gaseous RuCl2(NH2)⁻, triplet, anion of: amidodichlororuthenium / ωB97X-D3(BJ) / central atom–ligand distance d(Ru–Cl): 2.339 Å / internuclear separation R(Ru–N): 1.888 Å / angle between two Ru–Cl bonds: 170 deg / bond angle ∠(Cl–Ru–N): 94 deg
gaseous RuCl(OH)⁻, quartet, anion of: chloro(hydroxo)ruthenium / ωB97X-D3(BJ) / internuclear separation R(Ru–Cl): 2.316 Å / internuclear separation R(Ru–O): 1.980 Å / bond angle ∠(Cl–Ru–O): 180 deg
gaseous RuClBr⁺, quartet, cation of: bromochlororuthenium / ωB97X-D3(BJ) / internuclear separation R(Ru–Cl): 2.108 Å / internuclear separation R(Ru–Br): 2.241 Å / bond angle ∠(Br–Ru–Cl): 107 deg
abstraction reaction RuCl₄ + SiH₃ → RuCl₃ + SiH₃Cl in the gas phase / ωB97X-D3(BJ) (remark: a ground state's spin is unsure) / internuclear separation of the reacting Ru–Cl bond in the first reactant: 2.16 Å / Mayer bond order (MBO) of the reactive Ru–Cl bond in the first reactant: 1.10 / Ru partial charge in the first reactant (Hirshfeld scheme): 0.51 e
gas-phase protolysis Ru(CH3)Cp(CO)2 + HCl → RuCpCl(CO)2 + CH4 / ωB97X-D3(BJ) / r_Ru–Cl (new bond in product 1): 2.37 Å / Mayer bond order (MBO) of the newly formed Ru–Cl bond in the first product: 0.89 / Hirshfeld charge q(Ru) in the first product: 0.33 e / new H–C bond length in the second product: 1.10 Å / second-product Mayer bond order for the newly created H–C bond: 1.00
gaseous RuCl2Br2, name: dibromodichlororuthenium / ωB97X-D3(BJ) / central atom–ligand distance d(Ru–Cl): 2.160 Å / central atom–ligand distance d(Ru–Br): 2.297 Å / angle between two Ru–Br bonds: 106 deg / narrowest Br–Ru–Cl angle: 109 deg / largest Br–Ru–Cl bond angle: 110 deg / angle between two Ru–Cl bonds: 113 deg
gaseous RuCl(NH2), name: amidochlororuthenium / ωB97X-D3(BJ) / internuclear separation R(Ru–Cl): 2.266 Å / internuclear separation R(Ru–N): 1.943 Å / bond angle ∠(Cl–Ru–N): 180 deg
the transition state of the gas-phase silylation RuCl2(CO)3 + SiH4 → Ru(SiH3)Cl(CO)3 + HCl, singlet path / ωB97X-D3(BJ) / interatomic distance R(Ru-Cl) of the cleaving bond: 2.45 Å / Mayer bond order for the Ru-Cl bond being cleaved: 0.63 / interatomic distance R(H-Si) of the cleaving bond: 1.91 Å / Mayer bond order for the H-Si bond being cleaved: 0.24 / Ru···Si separation in the nascent bond: 2.50 Å / Mayer bond order of the developing ruthenium–silicon bond: 0.65
transition structure for forming RuCl₃ and SiH₃Cl from RuCl₄ and SiH₃ by gas-phase abstraction, quartet path / ωB97X-D3(BJ) / interatomic distance R(Ru-Cl) of the cleaving bond: 2.30 Å / Mayer bond order for the Ru-Cl bond being cleaved: 0.82 / Si···Cl separation in the nascent bond: 2.55 Å / Mayer bond order of the developing silicon–chlorine bond: 0.37
transition state for the gas-phase ligand-exchange reaction RuCl₂(CO)₃ + AlH₃ → RuHCl(CO)₃ + AlH₂Cl, singlet path, step 2 of 2 / ωB97X-D3(BJ) / r(Ru–Cl) of the scissile bond: 2.46 Å / Mayer bond order of the Ru–Cl bond broken in the reaction: 0.52 / r(Al–H) of the scissile bond: 1.93 Å / Mayer bond order of the Al–H bond broken in the reaction: 0.25 / Ru–H distance (bond formed in the reaction): 1.64 Å / MBO(Ru–H) for the bond formed during the reaction: 0.65
product-side complex along the gas-phase abstraction path from RuCl₄ + SiCl₃ to RuCl₃ + SiCl₄, doublet / ωB97X-D3(BJ) / Ru···Cl separation in the additional bonding contact between the reactants: 2.63 Å / Ru-Cl MBO (additional reactant–reactant bond): 0.28 / total Hirshfeld charge of the reactant 1 fragment: -0.29 e / spin density summed over the first reactant's atoms: 1.00
gaseous RuClBr2⁻, quintet, anion of: dibromochlororuthenium / ωB97X-D3(BJ) / internuclear separation R(Ru–Cl): 2.333 Å / central atom–ligand distance d(Ru–Br): 2.471 Å / angle between two Ru–Br bonds: 119 deg / narrowest Br–Ru–Cl angle: 120 deg / largest Br–Ru–Cl bond angle: 121 deg
gaseous RuCl⁺, quintet, cation of: ruthenium monochloride / ωB97X-D3(BJ) / internuclear separation R(Ru–Cl): 2.138 Å
gaseous RuCl(OH)⁺, quartet, cation of: chloro(hydroxo)ruthenium / ωB97X-D3(BJ) / internuclear separation R(Ru–Cl): 2.125 Å / internuclear separation R(Ru–O): 1.783 Å / bond angle ∠(Cl–Ru–O): 119 deg
gaseous RuCl4, name: ruthenium tetrachloride / ωB97X-D3(BJ) (remark: a ground state's spin is unsure) / central atom–ligand distance d(Ru–Cl): 2.163 Å / minimum bond angle θ(Cl–Ru–Cl): 109 deg / max. bond angle Cl-Ru-Cl: 110 deg
gaseous RuCl2(CO)2⁺, doublet, cation of: dicarbonyldichlororuthenium / ωB97X-D3(BJ) (remark: a ground state's spin is unsure) / central atom–ligand distance d(Ru–Cl): 2.204 Å / central atom–ligand distance d(Ru–C): 1.875 Å / angle between two Ru–C bonds: 86 deg / bond angle ∠(C–Ru–Cl): 96 deg / angle between two Ru–Cl bonds: 162 deg